First-principles data

PBEsol run on Ge6SnSi3C6 (Pm, monoclinic) finished: average volume per atom = 14.1 A^3/atom